Computed values

formula	space group	case	method	quantum efficiency at 193 nm [%]
YBO3	Cmcm	-	a photodiode's simulation (drift-diffusion, with HSE06's gap and AMSET on r2SCAN's bands)	0.00
YInO3	Ibca	wavelength: 193, thickness: 2000, diameter: 50, bias: 3, gap: HSE06, bands: semilocal	a photodiode's simulation (drift-diffusion, with HSE06's gap and AMSET on r2SCAN's bands)	100